ZnNi3C [Pm-3m], substitutional silicon impurity at the carbon site (Si_C), 1 in 8 / DFT (r2SCAN) / unit cell dimension a 3.771 Å / average distance from the dopant site to its 6 nearest neighbors 2.196 Å / atomic volume change ΔΩ/Ω_0 2.699 %
MnB2 [P6/mmm], substitutional gallium impurity at the boron site (Ga_B), 1 in 16 / DFT-PBEsol / unit cell dimension a 3.051 Å / lattice parameter c 2.922 Å / average distance from the dopant site to its 3 nearest neighbors 1.963 Å / atomic volume change ΔΩ/Ω_0 5.980 %